Calculated properties

Within r²SCAN, AgMg2AlTe4 (space group I-42m) (temperature: 300, carriers: holes, doping: 19) is found to have a hole mobility μ_h at 300 K along the second-highest-mobility axis (AMSET) of 34 cm²/(V s), a relative contribution of polar optical phonons to hole scattering in the pure crystal at 300 K of 94 %, an intrinsic hole–polar-phonon scattering rate at 300 K of 51.5 per ps, an AMSET-calculated mobility at 300 K for a hole concentration of 10¹⁹ cm⁻³ of 34 cm²/(V s), an electrical conductivity σ computed with AMSET for 10¹⁹ cm⁻³ hole doping at 300 K of 54 S/cm and an AMSET best-axis power factor S²σ at optimal hole doping at 300 K of 15.5 μW/(cm K²).